Calculated properties

Q: What does r²SCAN+rVV10 give for a surface Co atom (bonded to 9 Co, and to O of the adsorbate; 0.2 Å above the adsorbate-free surface's top heavy atom; one of 6 alike) beside reacted MeSO3H (split into CH3O2S (on Co) and OH (on Co)) on adsorbate-free Co(0001) (coverage 1.19 per nm²) (remark: other products may be lower)?
A: The shortest Co–Co bond length is 2.46 Å, the d_max(Co–Co) is 2.52 Å and the bond length between surface Co and adsorbate O is 2.19 Å.